| Compound | Theory | Remark | Result |
|---|---|---|---|
| NdHg(100) [Pm$\bar{3}$m]/MoO$_{3}$(100) [Pnma] stack | r²SCAN+rVV10 | this method failed a lab check: work of separation | work per unit area to separate the interface into two free surfaces 4.62 J m-2 |
| NiSb(10$\bar{1}$0) [P6$_{3}$/mmc]/TaN(11$\bar{2}$0) [P$\bar{6}$m2] stack | r²SCAN+rVV10 | - | work per unit area to separate the interface into two free surfaces 2.66 J m-2; minimum interfacial distance 2.29 angstrom; work function of NiSb minus that of TaN 0.03 eV |
| AlInAs$_{2}$(100) [P$\bar{4}$m2] [zincblende (110)]/RbLuSe$_{2}$(10$\bar{1}$4) [R$\bar{3}$m] stack | r²SCAN+rVV10 | - | work per unit area to separate the interface into two free surfaces 0.65 J m-2; minimum interfacial distance 2.45 angstrom; potential step due to the interface dipole 1.24 eV |
| AlN(10$\bar{1}$0) [P6$_{3}$mc]/TlBiS$_{2}$(10$\bar{1}$1) [R$\bar{3}$m] stack | r²SCAN+rVV10 | - | work per unit area to separate the interface into two free surfaces 1.07 J m-2; minimum interfacial distance 2.27 angstrom; potential step due to the interface dipole 0.25 eV |